Simulation summary

PET-OMat-S (machine-learned potential) gives a neutral vacancy on the Ga sublattice (4-fold site) in tetragonal Ca2Ir4ZnGa3 [No. 115] (30-atom cell, chemical potentials of the pure elements) an energy of formation of 2.6 eV.
PET-MAD-S 1.6 (machine-learned potential) gives a neutral Ca antisite on the Ti site in tetragonal CaTi2Ir2 [No. 139] (25-atom cell, chemical potentials of the pure elements) an energy of formation of 1.8 eV.
DFT-HSE06 gives a neutral vacancy on the Sn sublattice in orthorhombic Cu2PdSn [No. 31] (32-atom cell, chemical potentials of the pure elements) (remark: doubtful: it includes the strain energy of another functional's geometry) an energy of formation of 1.9 eV.
MACE-MPA-0 (machine-learned potential) predicts that a neutral vacancy on the Hf sublattice (next to 8 Fe) in tetragonal Hf3Fe2Ni [No. 123] (24-atom cell, chemical potentials of the pure elements) has an energy of formation of 3.4 eV.
PET-MAD-S 1.6 (machine-learned potential) predicts that a neutral F interstitial in orthorhombic Si5C [No. 36] (C-rich environment, 60 atoms per supercell) has an energy of formation of -3.4 eV.
SevenNet-l3i5 (machine-learned potential) gives a neutral vacancy on the F sublattice in trigonal CsAgPbF6 [No. 149] (27-atom cell, chemical potentials of the pure elements) an energy of formation of 2.6 eV.
DFT-HSE06 predicts that a neutral H interstitial in VSi2 [I4/mmm] (27-atom cell, V-rich) (remark: doubtful: it includes the strain energy of another functional's geometry) has an energy of formation of 0.3 eV.
DFT-r2SCAN predicts that a neutral La interstitial in orthorhombic La4Zn3Bi8 [No. 42] (30-atom cell, chemical potentials of the pure elements) (remark: doubtful) has an energy of formation of 1.3 eV.